According to r²SCAN with HSE06 band edges, B on P's site in Ga3AlP4 in P-43m (an ordered alloy) has a transition level above valence band (-1/-2) of 0.87 eV and a transition level below conduction band (-1/-2) of 1.42 eV. At the HISS level, the (Sn_In + Vac_In) complex in bixbyite indium(III) oxide (6-fold O-coordinated In site (mean distance 2.18 Å) and 6-fold O-coordinated In site (mean distance 2.19 Å), total magnetic moment 1 μB for q = +1 and 0 μB for q = 0) (remark: one charge is never the lowest (negative U); this method missed its lab check) shows a transition level above valence band (+1/0) of 2.39 eV and a transition level below conduction band (+1/0) of 1.16 eV. At the r²SCAN+rVV10 level, ruthenium substituting for tungsten next to one hydrogen adatom in free-standing monolayer 2H-WS₂ (remark: such values missed their lab check) shows a transition level above valence band (+1/0) of 0.82 eV, a transition level below conduction band (+1/0) of 1.15 eV, a transition level relative to the vacuum level (+1/0) of -5.13 eV, a transition level above valence band (0/-1) of 1.71 eV, a transition level below conduction band (0/-1) of 0.26 eV and a transition level relative to the vacuum level (0/-1) of -4.24 eV. According to HSE06, the (N_As + Vac_As) complex in zinc-blende gallium(III) arsenide (total magnetization (μB): 0 for q = +1, 1 for q = 0) (remark: one charge is never the lowest (negative U)) has a transition level above valence band (+1/0) of 0.81 eV and a transition level below conduction band (+1/0) of 0.54 eV. At the HSE06 level, interstitial Cr in rhombohedral BaTiO3 in R3m (remark: a lower state may be missing; less sure for a partly filled d or f shell; the host's gap is unsure; this method missed its lab check) shows a transition level above valence band (+2/0) of 3.70 eV and a transition level below conduction band (+2/0) of 0.46 eV. According to r²SCAN+rVV10, P on O's site in free-standing monolayer BiOCl (remark: one charge is never the lowest in HSE06 (negative U); such values missed their lab check) has a transition level above valence band (+1/0) of 2.55 eV, a transition level below conduction band (+1/0) of 0.64 eV, a transition level relative to the vacuum level (+1/0) of -5.16 eV, a transition level above valence band (0/-1) of 1.23 eV, a transition level below conduction band (0/-1) of 1.96 eV and a transition level relative to the vacuum level (0/-1) of -6.48 eV. According to DD-RSH-CAM, Cu_Hf in CdI2-type hafnium disulphide (remark: less sure for a partly filled d or f shell; a lower state may be missing; a charge may not be stable; this method missed its lab check) has a transition level above valence band (-1/-2) of 0.47 eV and a transition level below conduction band (-1/-2) of 1.60 eV. At the HSE06 level, Fe on Ga's site next to a vacancy of N in wurtzite GaN in P63mc (net spin 5 μB at charge +3 and 4 μB at charge +2, in a metastable form at charge +2) shows a transition level above valence band (+3/+2) of 0.25 eV and a transition level below conduction band (+3/+2) of 2.96 eV. According to DD-r²SCAN, the (Al_Y + N_O) complex in cubic yttria in Ia-3, cubic (most favourable atomic arrangement for each defect charge) (remark: not checked against measurements) has a transition level above valence band (0/-1) of 3.66 eV, a pressure coefficient of the transition level's height above the valence band (0/-1) of 2 meV/GPa and a pressure coefficient of the transition level's depth below the conduction band (0/-1) of 28 meV/GPa. At the DD-RSH-CAM level, Ti_Al in Al₈SbAs₇ in F-43m, cubic (ordered alloy, 16e site, CN = 4 (As), mean bond 2.48 Å) (remark: less sure for a partly filled d or f shell; this method missed its lab check) shows a transition level above valence band (0/-1) of 1.31 eV and a transition level below conduction band (0/-1) of 0.48 eV. At the HSE06 level, the (Ga_Zn + Oᵢ) complex in InGaZnO₄ (IGZO) in P2/m, monoclinic (ordered cation arrangement, net magnetization 0 μB (q = +1), 1 μB (q = 0), local-minimum rather than ground-state structure for q = +1) (remark: one charge is never the lowest (negative U); the pair isn't bound at some charges) shows a transition level above valence band (+1/0) of 2.18 eV and a transition level below conduction band (+1/0) of 0.84 eV. According to HSE06, interstitial Al in MgZn3Se4 in P-43m (an ordered alloy) (remark: a lower state may be missing; the guest may have taken a host atom's site; the host's gap may be too narrow; this method missed its lab check) has a transition level above valence band (+3/+1) of 1.53 eV and a transition level below conduction band (+3/+1) of 1.11 eV. According to DD-RSH-CAM, Ti_Al in YAG (yttrium aluminum garnet) (substitutional site 16a, coordination number 6 with O ligands, mean bond length at the site 1.92 Å) (remark: not converged with the cell's size; less sure for a partly filled d or f shell; a charge may not be stable; the carriers may be the host's own; the host's gap may be too wide; this method missed its lab check) has a transition level above valence band (-1/-2) of 7.88 eV and a transition level below conduction band (-1/-2) of 0.19 eV. At the DD-r²SCAN level, interstitial O next to interstitial O in β-Si3N4 in P63/m (net spin 1 μB at charge -1 and 0 μB at charge -2) shows a transition level above valence band (-1/-2) of 3.16 eV and a transition level below conduction band (-1/-2) of 3.79 eV. According to r²SCAN+rVV10 with HSE06 band edges, Ta_Cd in zinc-blende cadmium telluride in F-43m, cubic (remark: spin-orbit coupling matters here, and is left out; less sure for a partly filled d or f shell; a charge may not be stable) has a transition level above valence band (+3/+2) of 0.21 eV and a transition level below conduction band (+3/+2) of 1.37 eV. According to G₀W₀@r²SCAN + r²SCAN relaxation energies, Nb on Al's site in ScAl7N8 in Cm (an ordered alloy, on the 2a site with 4 N neighbours at a mean 1.91 Å) (remark: less sure for a partly filled d or f shell; the host's gap may be too narrow; not converged with the cell's size; not checked against measurements) has a transition level above valence band (+2/+1) of 3.09 eV. According to r2SCAN, the (Ca_Al + Si_Al) complex in alpha-aluminum oxide in R-3c, rhombohedral (most favourable atomic arrangement for each defect charge) (remark: its two charges lie on unlike sites or axes; not checked against measurements) has a transition level above valence band (0/-2) of 6.55 eV, a pressure coefficient of the transition level's height above the valence band (0/-2) of 41 meV/GPa and a pressure coefficient of the transition level's depth below the conduction band (0/-2) of 8 meV/GPa. According to r2SCAN, the (S_N + Vac_Al) complex in wurtzite aluminum nitride in P6₃mc, hexagonal (μ_tot(q = 0) = 2 μB, μ_tot(q = -1) = 1 μB, q = -1 in a metastable atomic configuration) (remark: this method missed its lab check) has a transition level above valence band (0/-1) of 1.53 eV and a transition level below conduction band (0/-1) of 3.37 eV. According to HSE06, C on Al's site in InAlP2 in P-4m2 (remark: a charge may not be stable; this method missed its lab check) has a transition level above valence band (+1/0) of 1.38 eV, a transition level below conduction band (+1/0) of 0.89 eV, a transition level above valence band (0/-1) of 1.50 eV and a transition level below conduction band (0/-1) of 0.77 eV. At the G₀W₀@r²SCAN + r²SCAN relaxation energies level, Au on Al's site in luzonite Ga3AlAs4 in P-43m (an ordered alloy) (remark: spin-orbit coupling matters here, and is left out; less sure for a partly filled d or f shell; not converged with the cell's size; not checked against measurements) shows a transition level above valence band (-1/-2) of 0.89 eV. According to HSE06, the (F_C + Vac_C) complex in 4H-silicon carbide (both defects at cubic (k) sites of the C sublattice, net magnetic moment 1 μB when the charge is 0 and 0 μB when it is -1) has a transition level above valence band (0/-1) of 2.20 eV and a transition level below conduction band (0/-1) of 0.94 eV. According to DD-RSH-CAM, Ag_Ge in α-quartz germania (remark: not converged with the cell's size; less sure for a partly filled d or f shell; a charge may not be stable; the host's gap may be too wide) has a transition level above valence band (+2/+1) of 4.01 eV and a transition level below conduction band (+2/+1) of 4.37 eV. According to HISS, C on O's site next to a vacancy of O in alpha-quartz SiO2 in P3221 (net spin 1 μB at charge -1 and 0 μB at charge -2) (remark: this method missed its lab check) has a transition level above valence band (-1/-2) of 7.14 eV and a transition level below conduction band (-1/-2) of 1.84 eV. At the DD-RSH-CAM level, Ag_Al in Al₇BN₈ in Cm, monoclinic (ordered alloy, Wyckoff position 4b, coordinated by 4 N at an average distance of 1.90 Å) (remark: less sure for a partly filled d or f shell) shows a transition level above valence band (+3/+2) of 0.72 eV, a transition level below conduction band (+3/+2) of 5.17 eV, a transition level above valence band (+2/0) of 1.97 eV, a transition level below conduction band (+2/0) of 3.93 eV, a transition level above valence band (0/-1) of 2.27 eV and a transition level below conduction band (0/-1) of 3.62 eV.